CaAuAl6 (P4/mmm) by HSE06 -> D(E) averaged from about 0.2 eV below to about 0.2 eV above EF 0.160 states/eV per atom
BaAg2Sn2 (I4/mmm), +0.75% equibiaxial strain in (100) by r2SCAN -> D(E) averaged from about 0.2 eV below to about 0.2 eV above EF 0.361 states/eV per atom, strain-induced change in total energy 1.066 meV atom⁻¹, mean in-plane stress (negative in compression) 0.822 GPa
Mg2ZrPt3 (P4/mmm), using the Mg2TaPt3 cell parameters by PBEsol -> D(E) averaged from about 0.2 eV below to about 0.2 eV above EF 0.390 states/eV per atom, directionally averaged bare plasma frequency 5.826 eV, ab-plane unscreened plasma frequency 5.799 eV, intraband plasma energy for polarisation parallel to the c axis 5.880 eV, directionally averaged resistivity–mean free path product 11.62 10⁻¹⁶ Ω m², ρλ figure of merit for basal-plane transport 11.50 10⁻¹⁶ Ω m²
Ir2Pt (Immm), using the Ir2Ni cell parameters by LDA (VWN) -> D(E) averaged from about 0.2 eV below to about 0.2 eV above EF 0.989 states/eV per atom, mean magnitude of the group velocity on the Fermi surface 5.534 10⁵ m/s
HfNbC (R3m) by HISS+SOC -> D(E) averaged from about 0.2 eV below to about 0.2 eV above EF 0.500 states/eV per atom, mean magnitude of the group velocity on the Fermi surface 5.138 10⁵ m/s
NbRuSi (I4mm) by AM05 -> D(E) averaged from about 0.2 eV below to about 0.2 eV above EF 0.620 states/eV per atom, mean magnitude of the group velocity on the Fermi surface 3.819 10⁵ m/s, directionally averaged bare plasma frequency 4.401 eV, ab-plane unscreened plasma frequency 4.544 eV, intraband plasma energy for polarisation parallel to the c axis 4.101 eV, directionally averaged resistivity–mean free path product 10.89 10⁻¹⁶ Ω m²
MgLaNiSi2 (I-4m2), using the MgLaPdSi2 cell parameters by WC -> D(E) averaged from about 0.2 eV below to about 0.2 eV above EF 0.312 states/eV per atom
fluorite-type NiSi2, shear strain of +4.5% between the [110] and [001] directions by PBEsol -> D(E) averaged from about 0.2 eV below to about 0.2 eV above EF 0.308 states/eV per atom, mean magnitude of the group velocity on the Fermi surface 6.287 10⁵ m/s, strain-induced change in total energy 6.379 meV atom⁻¹, τ 3.592 GPa